Calculations on Cd4TeSe3 [Pmm2] with hybrid DFT (HSE06) yield a calculated direct band gap of 1.28 eV and a calculated Eg (with SOC) of 1.14 eV.
With HSE06, on the structure from r2SCAN, we obtain for GaAl3O6 [R-3] a HSE06 electronic dielectric constant of 3.23.
With DFT (PBEsol), we obtain for Cr2B [Fddd] a magnetization M of 0.0 μB per atom.
With Boltzmann equation in r2SCAN+rVV10, we obtain for Tl3NbSe4 [I-43m] a mean phonon Γ/ω at room temperature (r2SCAN BTE) of 12.90 %.
With Boltzmann equation in r2SCAN, we obtain for spinel ZnIn2O4 a ratio of coherence conductivity κc to total lattice thermal conductivity κL at room temperature (BTE with the r2SCAN functional) of 2.38 %, a ratio of maximum to minimum directional lattice thermal conductivity at room temperature from the Boltzmann transport equation with the r2SCAN functional of 1.00, a r2SCAN BTE phonon thermal conductivity κph in the direction of poorest heat conduction at room temperature of 18.20 W m⁻¹ K⁻¹, a mean phonon Γ/ω (r2SCAN, 300 K) of 1.5 % and a κl,avg at room temperature (r²SCAN) of 18.2 W m⁻¹ K⁻¹.
Calculations on Sc2InS4 [C2] with DFT (r2SCAN) yield a calculated bandgap of 2.0 eV.
Calculations on Li2NiTi4O4(PO4)4 [P-1] with r2SCAN+U yield a ΔHf of -2.8 eV per atom.
Calculations on V2AlB6 [P6/mmm] with DFT (PBEsol) yield a ρ of 4.57 g/cm3, an energy above the convex hull of competing phases of 37 meV/atom and a DOS(EF) of 0.32 per eV per atom.